Calculated properties

Compound; Space group; Functional; Theoretical smallest valence-to-conduction band gap at the same k-point [eV]
Ba1 Cl1 O1; C2/m, no. 12; r2SCAN+rVV10; 3.212